{"formula": "Ga4Al3In3P4Sb6", "sg": "Cm", "case": "at 6 GPa", "xc": "MS1", "computed smallest direct gap [eV]": 0.476}
{"formula": "C17H22O5S", "sg": "P1", "case": "at 3 GPa", "xc": "RS-DDH", "computed smallest direct gap [eV]": 5.787}